Calculated properties

Formula  Symmetry  Case  Functional  Remark  Result
β-Ga2O3  -  (Fe(Ga)–Zn(Ga)) defect complex, charge 0, spin 2, on the Ga site with 4 O at a mean 1.84 Å and the Ga site with 6 O at a mean 2.00 Å, about C1 symmetry, nucleus: Zn with 4 O at 1.90 to 2.03 Å, part of the defect, 3.37 Å from the atom with the most spin  PBEsol on HSE06 geometries  -  quadrupole coupling constant of ⁶⁷Zn 22.8 MHz; net unpaired spin inside the atomic Voronoi polyhedron 0.016 electrons
the aqueous equilibrium [Pd(C3H3O4)(H2O)3]⁺ ⇌ [Pd(C3H2O4)(H2O)2] + H2O + H⁺  -  ligand, in any protonation state: malonate  ωB97M-V/SMD//B3LYP-D4 with 12 explicit outer waters  this method missed its lab check; the method's mean absolute error on like measurements is 1.6 log units  pKa value at 25 °C -0.9; standard reaction Gibbs energy at 25 °C -5.0 kJ mol⁻¹
monoclinic HfO2(001) on amorphous SiO2  -  O atom (bonded to 4 Hf at 2.14 to 2.27 Å; 2.4 Å from the defect's centre; 5.1 Å into the monoclinic HfO2 from the interface) at an O vacancy (charge 0; 5.9 Å into the monoclinic HfO2 from the interface) in a stack  HSE06 ΔSCF  atoms' shifts narrowly missed their lab check; one small model of the interface  defect-induced shift in the O 1s binding energy of the same atom 0.10 eV
Si  -  (Zn(Si)–Ni(i)) defect complex, charge -1, spin 1/2, about Cs symmetry, nucleus: Si with 4 Si at 2.36 Å, 8.01 Å from the atom with the most spin, mean of 2 alike  DD-PBE0 on HSE06 geometries  the isotropic part lacks core polarization  ²⁹Si isotropic hyperfine coupling constant -8.12 MHz; anisotropic part b of the silicon-29 hyperfine interaction (where A∥ = a + 2b) -1.66 MHz
ZnO (P63mc) with Ce on 2.78% of the Zn sites (1.2×10²¹ cm⁻³)  -  periodic array of neutral dopants, at the undoped r2SCAN lattice, site symmetry m, no spin-orbit coupling  r²SCAN  not checked against measurements; another form is close in energy, and other methods may prefer it  penetration of the Fermi level into the conduction band of the impurity-free host with as many electrons in a uniform positive background 1.222 eV
cubic Y2O3  Ia-3  (H(i)–O(i)) defect complex, charge 0, spin 1/2, about C1 symmetry, nucleus: H with 1 O at 0.98 Å and 3 Y at 2.38 to 2.70 Å, part of the defect, 4.68 Å from the atom with the most spin  r2SCAN on HSE06 geometries  this charge is never the stable one  isotropic ¹H HFCC a_iso 0.00 MHz; ¹H anisotropic hyperfine constant b (A∥ = a + 2b) 0.61 MHz; net unpaired spin inside the atomic Voronoi polyhedron 0.000 electrons
hydroxylated monoclinic HfO2(-111), with 2.3 terminal OH and 2.3 bridging OH per nm²  -  reaction O-H* + FeCp2 → O-Fe(C5H5)* + CpH (first ligand exchange), 1.31 nm² cell  r2SCAN+rVV10  its electronic state is in doubt  zero-point energy correction to the activation energy from the adsorbed state -0.18 eV; ZPE contribution to the saddle-point energy relative to the separated reactants -0.17 eV
the aqueous cleavage of the Si-Si bond of SiH3-SiH3 (a cluster model of silicon) by HF2⁻  -  6 further explicit waters, etchant at 1 mol/L, direct path with no adduct  PBE0-D3(BJ)/SMD//B3LYP-D4  this method missed its lab check  ΔG‡ at 25 °C (maximum rise in G from the reactants or any prior minimum) 104.0 kJ mol⁻¹; log₁₀(k_TST/s⁻¹) per bond (25 °C, [etchant] = 1 M) -5.4
monoclinic ZrO2  P21/c  (Hf(Zr)–N(O)) defect complex, charge +2, spin 1/2, on the O site with 3 Zr at a mean 2.09 Å, about C1 symmetry  DD-PBE0 on HSE06 geometries  -  total hafnium spin population 0.00 electrons; total nitrogen spin population 0.77 electrons; total oxygen spin population 0.23 electrons; total zirconium spin population 0.01 electrons
ZrHfO4  Pc  (Al(Hf)–Y(Hf)) defect complex, polar orthorhombic phase, Hf and Zr in alternate (001) planes, charge -2, atom: Y with 7 O at 2.16 to 2.45 Å, part of the defect  r2SCAN ΔSCF  such values missed their lab check, which had only other elements  Y 3d binding energy minus that of yttrium substituting for hafnium in charge state -1 -0.04 eV; initial-state component of the Y 3d XPS chemical shift, referenced to yttrium substituting for hafnium in the -1 charge state -0.02 eV; core-hole screening contribution to the Y 3d binding-energy shift with respect to substitutional Y_Hf with charge -1 -0.02 eV
zinc-blende ZnS  F-43m  Co on Zn's site, net spin 3 μB at charge 0 and 2 μB at charge -1  r²SCAN  such values missed their lab check  reorganization energy in charge state 0, from the optimized geometry of charge state -1 0.27 eV; Huang–Rhys factor S for relaxation in charge state 0 from the geometry of charge state -1 12; effective phonon energy at charge 0, 0/-1 configuration coordinate 19 meV; reorganization energy in charge state -1, from the optimized geometry of charge state 0 0.25 eV; Huang–Rhys factor S for relaxation in charge state -1 from the geometry of charge state 0 11; effective phonon energy at charge -1, 0/-1 configuration coordinate 18 meV
otherwise clean c(4×4)α-reconstructed GaAs(001)  -  reaction H2(g) + CH3* → H* + CH4(g) (exchange with a surface group; the molecule's H atom bonds to the surface group's C atom, and the rest of the molecule stays on the surface) at a surface Ga atom, a neighbouring As bears H, the dimer is the middle one of its block, 1.28 nm² cell  rev-vdW-DF2//r2SCAN+rVV10  not checked against measurements  E_rxn (separated products vs. separated reactants) 0.53 eV; energy of the separated products relative to the separated reactants, at the best site found -0.27 eV; reaction energy from separated reactants to adsorbed products, before desorption 0.39 eV